Formula  Space group  Case  Method  Remark  (+3/0) thermodynamic transition level above the valence band edge [eV]  (+3/0) thermodynamic transition level below the conduction band edge [eV]  (0/−1) thermodynamic transition level above the valence band edge [eV]  (0/−1) thermodynamic transition level below the conduction band edge [eV]
AlN  P42/mnm  Si on N's site  HSE  further charges may be stable  2.27  2.94  2.99  2.22